| compound | case | functional | remark | relative energy (perovskite = 0) [meV per formula unit] |
|---|---|---|---|---|
| 4H-CdTiO₃ | unstressed | HSE06 on r2SCAN+rVV10 geometries | not checked against measurements; the 4H hexagonal cell's phonons weren't tested | 176.8 |
| 4H-SmAlO₃ | unstressed | HSE06 on r2SCAN+rVV10 geometries | not checked against measurements; the 4H hexagonal cell's phonons weren't tested | 494.6 |
| ilmenite-type BaCeO3 | stress-free | PBEsol | not checked against measurements; the ilmenite-type cell's phonons weren't tested | 290.3 |
| 4H-CaZrO₃ | unstressed | PBEsol | not checked against measurements; the 4H hexagonal cell's phonons weren't tested | 498.1 |
| 4H-SrTiO₃ | unstressed | PBEsol | not checked against measurements; the 4H hexagonal cell's phonons weren't tested | 413.5 |
| AgNbO₃ ilmenite | unstressed | LDA | not checked against measurements; the ilmenite-type cell's phonons weren't tested | 15.2 |
| KNbO₃ ilmenite | unstressed | PBEsol | not checked against measurements; the ilmenite-type cell's phonons weren't tested | 116.7 |
| 4H-NaNbO₃ | unstressed | r2SCAN+rVV10 | not checked against measurements; functionals give different forms of the 4H hexagonal cell; the 4H hexagonal cell's phonons weren't tested | 597.7 |
| 4H-CdSnO₃ | unstressed | PBEsol | not checked against measurements; the 4H hexagonal cell's phonons weren't tested | 276.9 |
| defect-pyrochlore SrCeO3 | stress-free | HSE06 on r2SCAN+rVV10 geometries | not checked against measurements; the defect-pyrochlore cell is probably only metastable; the defect-pyrochlore cell is partly reconstructed; the defect-pyrochlore cell's phonons weren't tested | 362.0 |